formula & space group & case & functional & strain normal to the (0001) plane [%] \\
\hline
gamma-gallium selenide & R3m & +0.75% biaxial strain in the (0001) plane & PBE+D3(BJ) & -0.503 \\